Calculated properties

## adsorbate-free Rh(111), surface Rh atom (bonded to 9 Rh, and to Cl of the adsorbate; level with the adsorbate-free surface's top heavy atom; one of 3 alike) beside reacted SiCl2 (split into ClSi (on Rh) and Cl (on Rh)), coverage = 1.01/nm2
r²SCAN+rVV10 results
remark: other products may be lower
shortest Rh–Rh bond length: 2.63 Å
longest Rh–Rh bond length: 2.76 Å
length of the Rh-Cl bond to the adsorbed species: 2.42 Å